First-principles data

According to HSE, the (010) surface of Sn2SiGe3 [Cm] (8.4 Å film, hydrogen-capped) has an E_vac − E_CBM of 3.23 eV.

According to GGA-PBE, the (11-20) surface of In2PSb [R3m] (4.4 Å film) has an E_vac − E_CBM of 3.64 eV.

At the HSE06+D3(BJ) level, the (10-11) facet of ilmenite-type NbNaO3 (17.9 Å film) shows an E_vac − E_CBM of 2.26 eV.

At the HSE03 level, the (100) facet of tetragonal CuLaOSe [P4/nmm, No. 129] (8.0 Å film) shows an E_vac − E_CBM of 1.86 eV.

According to GGA-PBE, the (110) facet of orthorhombic BC2N [P2221, No. 17] (7.7 Å film) has an E_vac − E_CBM of 4.59 eV.

At the r²SCAN level, the (111) facet of vacancy-ordered double perovskite SnRb2Cl6 [Fm-3m, No. 225] (17.5 Å film) shows an E_vac − E_CBM of 4.02 eV.

At the PBE+D3(BJ) level, the (010) facet of orthorhombic Al2GaN3 [Imm2, No. 44] (4.7 Å film) shows an E_vac − E_CBM of 3.81 eV.

According to GGA-PBEsol, a (11-20) slab of BAlN2 (about 9 Å thick (on the ordered crystal's own axes), with In for the outermost Al) has an E_vac − E_CBM of 3.40 eV.

According to HSE06+D3(BJ), the (11-20) surface of Al2GaP2As [P3m1] (7.9 Å film) has an E_vac − E_CBM of 3.98 eV.

At the HSE06@PBE level, the (010) facet of m-ZrO2 (10.5 Å film) shows an E_vac − E_CBM of 1.33 eV. Experimentally, ZrO2 (phase not stated) has an electron affinity of 2.5 eV.

At the GGA-PBE level, a nanosheet of Bi2As4Se2Te7 (remark: doubtful) shows an E_vac − E_CBM of 4.56 eV.

At the HSE level, the (010) surface of NbVO5 [Cm] (9.3 Å film) shows an E_vac − E_CBM of 4.65 eV.

According to r²SCAN, a (110) slab of LaNaO2 (about 8 Å thick, with Sm for the outermost La) has an E_vac − E_CBM of 2.48 eV.

At the r²SCAN level, the (11-20) facet of rhombohedral Cd5S4Se [R3m, No. 160] (8.3 Å film) shows an E_vac − E_CBM of 4.18 eV.

According to GGA-PBEsol, the (100) surface of Cd2ZnSe3 [I-4m2] (4.3 Å film) has an E_vac − E_CBM of 3.83 eV.

At the r²SCAN level, the (11-20) surface of HgZnSeTe [R3m] (6.5 Å film) shows an E_vac − E_CBM of 4.16 eV.

At the GGA-PBE level, the (11-20) facet of LiNbO3-type MgSiO3 (7.3 Å film) shows an E_vac − E_CBM of 3.10 eV.

At the r²SCAN+D3(BJ) level, a sheet of rhombohedral Bi2Te3 [R-3m] (1 layer) shows an E_vac − E_CBM of 4.31 eV. Experiment gives Bi2Te3 (R-3m) an electron affinity of 5.2 eV.

According to DFT-LDA, a nanosheet of hexagonal GaInSe2 [P63mc, No. 186] (1 layer) (remark: doubtful) has an E_vac − E_CBM of 4.62 eV.

According to r²SCAN, the (10-10) facet of 4H-SiC (5.4 Å film, hydrogen-capped) has an E_vac − E_CBM of 1.71 eV.

At the GGA-PBEsol level, the (11-20) facet of wurtzite AlP (9.7 Å film) shows an E_vac − E_CBM of 4.02 eV.

At the HSE level, the (100) facet of orthorhombic Ga3AsSb2 [Imm2, No. 44] (8.4 Å film) shows an E_vac − E_CBM of 3.68 eV.

At the r²SCAN level, the (110) facet of chalcopyrite CdGeAs2 (8.4 Å film) shows an E_vac − E_CBM of 4.41 eV.

According to PBE0@PBE, a (100) slab of BaHCl (about 9 Å thick, with Ca for the outermost Ba) has an E_vac − E_CBM of 1.16 eV.

At the GGA-PBEsol level, the (11-20) facet of trigonal NbLiO3 (5.2 Å film) shows an E_vac − E_CBM of 3.50 eV. As measured, NbLiO3 (R3c) has an electron affinity of 1.5 eV.

According to GGA-PBEsol, the (100) facet of orthorhombic SnHfO4 [Cmmm, No. 65] (10.2 Å film) has an E_vac − E_CBM of 6.19 eV.

At the PBEsol+D3(BJ) level, a nanosheet of Janus SnSSe (1 layer) (remark: doubtful) shows an E_vac − E_CBM of 4.98 eV.

According to GGA-PBEsol, the (001) surface of rock-salt SrO [Fm-3m] (15.6 Å film) has an E_vac − E_CBM of 1.10 eV. In the lab, SrO (Fm-3m) shows an electron affinity of 1 eV.

At the r²SCANh level, the (11-20) facet of rhombohedral Zn4SSe3 [R3m, No. 160] (9.8 Å film) shows an E_vac − E_CBM of 3.26 eV.

At the HSEsol level, a (11-20) film of LaCuO2 (about 8 Å thick, with Al for the outermost La) shows an E_vac − E_CBM of 2.86 eV.

At the r²SCAN level, a nanosheet of PtSnS4 shows an E_vac − E_CBM of 4.93 eV.

At the GGA-PBE level, the (010) facet of orthorhombic GaInN2 [Pmc21, No. 26] (17.5 Å film) shows an E_vac − E_CBM of 4.34 eV.